Computed values

## hexagonal tantalum diboride, aluminum incorporated on the tantalum sublattice, 12.5% Al
vdW-DF2 results
electronic density of states near the Fermi level (within about 0.4 eV): 0.344 states/eV per atom

## Cr1 Ir6 Ti1 (P-6m2), neutral chromium antisite on the iridium site (site 2 of 2), 24-atom cell
r2SCAN+rVV10 results
remark: doubtful: the cells may be in different spin or electronic states, so their differences needn't come from the stated change
electronic density of states near the Fermi level (within about 0.4 eV): 0.632 states/eV per atom
total spin moment ms of the cell: 4.463 Bohr magnetons

## Co1 Ni2 V1 (P4/mmm)
HSE06 results
remark: doubtful: the average over energy may be far from the value at the Fermi level itself, and can even change the other way
electronic density of states near the Fermi level (within about 0.4 eV): 0.510 states/eV per atom

## Ba2 Hf1 La1 O6 (C2/m), niobium incorporated on the hafnium sublattice, 1 in 4
r2SCAN+D3(BJ)-ATM+SOC results
electronic density of states near the Fermi level (within about 0.4 eV): 0.780 states/eV per atom

## Au4 Ca2 Mg1 Sr1 (R-3m), copper incorporated on the magnesium sublattice, 1 in 4
HSE06 results
electronic density of states near the Fermi level (within about 0.4 eV): 0.408 states/eV per atom

## Ag2 Ba2 Sr1 (P4/mbm)
HSE06 results
electronic density of states near the Fermi level (within about 0.4 eV): 0.637 states/eV per atom

## Fe1 Ru1 Sc1 Ta1 (F-43m)
PBEsol results
remark: doubtful
electronic density of states near the Fermi level (within about 0.4 eV): 0.387 states/eV per atom

## Mn2FeWO6 (R3), neutral Mn-on-W antisite, 40-atom cell
PBEsol results
electronic density of states near the Fermi level (within about 0.4 eV): 0.449 states/eV per atom
spin polarization near the Fermi level: -73.44 %
total spin moment ms of the cell: 21 Bohr magnetons
largest local spin magnetic moment μ_spin: 3.946 Bohr magnetons

## Ir1 Mo2 Rh1 (Pmm2), neutral molybdenum vacancy (site 2 of 2), 32-atom cell
PBEsol results
electronic density of states near the Fermi level (within about 0.4 eV): 0.837 states/eV per atom

## Au12Ag3Cu (P4/mmm), neutral Au vacancy (site 4 of 5), 32-atom cell
r2SCAN+SOC results
electronic density of states near the Fermi level (within about 0.4 eV): 0.291 states/eV per atom

## Cu1 Nb2 Se6, antimony incorporated on the selenium sublattice (site 2 of 3) in a sheet, 1 in 18
PBEsol results
electronic density of states near the Fermi level (within about 0.4 eV): 0.429 states/eV per atom

## Ag2 In1 Sr5 (Fmmm), neutral strontium vacancy (4-fold site), 32-atom cell
r2SCAN+D4 results
electronic density of states near the Fermi level (within about 0.4 eV): 0.702 states/eV per atom

## CaMg14Zr (P4/mmm), neutral Zr-on-Mg antisite (site 4 of 5), 32-atom cell
LDA results
electronic density of states near the Fermi level (within about 0.4 eV): 0.620 states/eV per atom

## tungsten disulfide (R-3m)
rev-vdW-DF2 results
electronic density of states near the Fermi level (within about 0.4 eV): 0.401 states/eV per atom

## SrPd (P21/m)
PBEsol results
remark: doubtful: it relaxed to a cell whose proportions differ from the given one's by over 8%
electronic density of states near the Fermi level (within about 0.4 eV): 0.341 states/eV per atom

## PdAl5 (I4/mcm), Ga substituting for Al (9-fold site), 1 in 40
PBEsol results
electronic density of states near the Fermi level (within about 0.4 eV): 0.275 states/eV per atom

## Ge1 Si5 Sn6 (Pm), antimony incorporated on the silicon sublattice (site 3 of 5), 1 in 10
HISS results
electronic density of states near the Fermi level (within about 0.4 eV): 0.132 states/eV per atom

## A15-type V3Ge, palladium incorporated on the germanium sublattice, 1 in 8
HSE06 results
electronic density of states near the Fermi level (within about 0.4 eV): 0.727 states/eV per atom

## La3 Rh2 (R-3), hafnium incorporated on the lanthanum sublattice (4-fold site), 1 in 18
PBEsol results
electronic density of states near the Fermi level (within about 0.4 eV): 0.826 states/eV per atom

## Al1 C2 Mo1 Ti2 (P6_3mc), neutral titanium antisite on the aluminum site, 48-atom cell
HSE06 results
electronic density of states near the Fermi level (within about 0.4 eV): 0.293 states/eV per atom

## C1 Rh1 Ta2 (R-3m)
rev-vdW-DF2 results
electronic density of states near the Fermi level (within about 0.4 eV): 0.550 states/eV per atom

## Al3 Hf2 Ti2 (Cmmm)
HSE06 results
electronic density of states near the Fermi level (within about 0.4 eV): 0.407 states/eV per atom

## Al8 Co1 Ir2 Ni1 Rh2 (Imm2)
optB88-vdW results
electronic density of states near the Fermi level (within about 0.4 eV): 0.414 states/eV per atom

## Mo9 Ta2 (P-1), niobium incorporated on the tantalum sublattice, 1 in 6
HSE06 results
electronic density of states near the Fermi level (within about 0.4 eV): 0.389 states/eV per atom

## La2Au4Ga3Sb (P-4m2), neutral Ga-on-La antisite, 30-atom cell
r2SCAN+SOC results
electronic density of states near the Fermi level (within about 0.4 eV): 0.427 states/eV per atom

## Ni3 Ru1 Si8 (Fmmm), neutral nickel vacancy (site 2 of 2), 24-atom cell
LDA results
electronic density of states near the Fermi level (within about 0.4 eV): 0.271 states/eV per atom

## Nb2Mo2AlC3 (P63/mmc)
MS-B86bl results
electronic density of states near the Fermi level (within about 0.4 eV): 0.455 states/eV per atom

## Ta5C2N3 (P-6m2), neutral Ta vacancy (next to 3 C and 3 N), 40-atom cell
r²SCAN results
electronic density of states near the Fermi level (within about 0.4 eV): 0.383 states/eV per atom

## La2 Rh4 Sb3 Zr1 (P-4m2), bismuth incorporated on the antimony sublattice (5-fold site), 1 in 9
BEEF-vdW results
electronic density of states near the Fermi level (within about 0.4 eV): 0.760 states/eV per atom

## Hf3 S7 Se1 Ta1 (P3m1), chlorine incorporated on the sulfur sublattice (site 4 of 7), 1 in 28
optB88-vdW results
remark: doubtful: the average over energy may be far from the value at the Fermi level itself, and can even change the other way
electronic density of states near the Fermi level (within about 0.4 eV): 0.173 states/eV per atom

## Ag1 La1 Mg2 (F-43m)
r²SCAN results
electronic density of states near the Fermi level (within about 0.4 eV): 0.582 states/eV per atom

## O3 Ti1 V1 (R32), neutral titanium antisite on the vanadium site, 40-atom cell
PBEsol results
remark: not the ground state
electronic density of states near the Fermi level (within about 0.4 eV): 0.510 states/eV per atom
spin polarization near the Fermi level: 26.05 %
total spin moment ms of the cell: 10.92 Bohr magnetons
largest local spin magnetic moment μ_spin: 1.278 Bohr magnetons